{"formula": "a-Al2O3 (7.2 OH/nm²)", "case": "full inhibitor layer of acetylacetone (enol) (bound by Hacac + OH* → C5H7O2* + H2O), supercell area 1.11 nm², surface density 3.6 molecules per nm²", "xc": "r2SCAN+rVV10", "remark": "one patch of a glass that a learned potential made; the slab has a lower form", "⟨d(O–Al)⟩ for bonds to the surface [Å]": 1.92, "mean net Bader charge of the largest adsorbed fragment per molecule [e]": -0.90, "change in the cell's dipole moment from the uninhibited surface (positive if its positive end points outward) [e Å]": 1.11}